Calculated properties

crystal  symmetry  system  experiment  theory  remark  result
monoclinic ordered SnSe1.25S0.75  Pm  -  -  HSE06+D3(BJ)  doubtful  hole conductivity effective mass (directional harmonic mean) 0.556 m_e
orthorhombic LiAgCu4Ga2S8  Amm2  P = 10 GPa  -  optPBE-vdW  -  density of states within about 0.4 eV of the Fermi energy 0.597 states/eV per atom
trigonal LiCaLuF6  P3  ε_[1-100] = +1.6%, uniaxial  -  hybrid DFT (HSE06)  -  calculated Eg^dir 10.20 eV
TaMnSe5  P21/m  +0.75% uniaxial strain along [010]  -  hybrid DFT (HSE06)  not the ground state  magnetization M 0.56 μB/atom
In2NSb  P3m1  -  -  SCAN  -  calculated band-gap energy 0.00 eV
monoclinic SrTa2Nb2O11  Cm  -  -  rSCAN  doubtful: it includes the strain energy of another functional's geometry  ΔHf -3.00 eV atom⁻¹
Zr4HfAlN6  C2/m  +1% biaxial strain in the (001) plane  -  DFT (PBEsol)  -  density of states within about 0.4 eV of the Fermi energy 0.280 states/eV per atom; strain energy per atom 2.798 meV per atom; avg. in-plane stress (+ = tension) 3.606 GPa
Sc4LiAg3  P4/mmm  -  -  DFT (r2SCAN)  -  bulk modulus K 66 GPa
monoclinic Cu2Sn2Te3  P21/c  P = 1 GPa  -  PET-OMAD-S (machine-learned potential)  -  V/N 23.5 Å³ per atom
cubic ZrCo5  F-43m  ε_[111] = -2.4%, uniaxial  -  DFT (LDA)  -  magnetization M 0.97 μB/atom
monoclinic C6Cl4S4  P21/c  -  -  r2SCAN+D3(BJ)  -  d_avg (Cl site to first-shell neighbours) 1.699 Å
monoclinic C10H6O6  C2/c  P = 0.5 GPa  -  r2SCAN+D3(BJ)  -  calculated band-gap energy 2.49 eV
orthorhombic Mg2Sn2PAs3  Amm2  -  -  MACE-MPA-0 (machine-learned potential)  -  polycrystalline transverse sound velocity 1.795 km s⁻¹; θD from elastic constants 199.1 K
As2S3  P21/m  -  -  HSE06+D3(BJ)  -  average electron effective mass 0.16 m_e
hexagonal CsYbS2  P63/mmc  -  -  hybrid DFT (HSE06)  -  V/N 27.8 Å³ per atom
Fe2Co2Si  R-3m  -  -  RPA@PBEsol  doubtful: it includes the strain energy of another functional's geometry  ΔHf -0.22 eV atom⁻¹
PtPd3P  C2/m  -1% biaxial strain in the (001) plane  -  hybrid DFT (HSE06)  -  density of states within about 0.2 eV of the Fermi energy 0.271 states/eV per atom
monoclinic CoIrHf3Si4  Cm  -  -  DFT (r2SCAN)  -  theoretical density 10.65 g/cm³; mean distance to the closest neighbouring atom 2.425 Å; lattice parameter a 9.558 Å; cell parameter along the b axis 4.002 Å; lattice constant c 7.806 Å; conventional unit cell angle β 110.2 °
monoclinic Sr2HfRuO6  C2/m  P = 10 GPa  -  vdW-DF2  -  magnetization M 0.20 μB/atom
monoclinic BiAs2InSe2Te4  Pm  -  -  r2SCAN+rVV10  -  ΔHf -0.15 eV atom⁻¹
tetragonal Nb8Ga  I4/mmm  -  -  PET-OMAD-S (machine-learned potential)  -  ΔHf -0.05 eV atom⁻¹
tetragonal Ga2S3  I41md  ε_[001] = +1%, uniaxial  unstrained Ga2S3 (α, monoclinic, Cc): density 3.74 g/cm³  hybrid DFT (HSE06)  -  lattice parameter a 6.789 Å; lattice constant c 10.81 Å; theoretical density 3.140 g/cm³; mean distance to the closest neighbouring atom 2.249 Å; minimum first-shell distance around S 2.219 Å; longest S bond length in the first coordination shell 2.346 Å
rhombohedral Hf2BiAs  R-3m  -  -  PET-MAD-S 1.6 (machine-learned potential)  -  bulk modulus K 99 GPa
CsCuSe  P63/mmc  -  -  PET-MAD-S 1.6 (machine-learned potential)  without LO-TO splitting  highest-frequency Γ mode without LO–TO splitting 175 1/cm